DFT results

clean (111) surface of Cu2O, surface Cu atom (bonded to O, and to Cl of the adsorbate; 0.7 Å below the adsorbate-free surface's top heavy atom; Cu-O 1.85 Å, Cu-adsorbate Cl 2.10 Å) beside reacted SiCl4 (split into Cl3Si (on Cu and O) and Cl (on Cu)), adsorbed at an areal density of 0.81/nm²; r²SCAN on r²SCAN+rVV10 geometries (remark: another termination may be more stable; the surface is metastable, as it has a lower form; includes a rearrangement of the slab; other products may be lower); Cu Bader charge (ground state) 0.50 e; q_Bader(Cu) with the core hole (hole charge included) 1.04 e